First-principles data

a-HfO2 with a surface OH coverage of 6.7 per nm², reaction O-H* + SiH3(nBu) → O-SiH2(nBu)* + H2 (SiH3(nBu) = butylsilane), 10 Pa gas pressure, 1.19 nm² cell / transition-state theory on r²SCAN+rVV10 (remark: this method missed its lab check on sticking probabilities; a lower path may exist; one patch of a glass that a learned potential made) / activation energy for reaction out of the adsorbed state from the Arrhenius equation at 250 °C: 1.01 eV / log10 of the prefactor of the reaction from the adsorbed state in s⁻¹ at 250 °C: 10.9 / log10 of the forward rate constant from the adsorbed state (s⁻¹) at 250 °C: 1.2 / log10(k_−1/s⁻¹) for the reverse step at 250 °C: -6.2 / log10 γ (γ = reaction probability per collision) at 250 °C: -8.9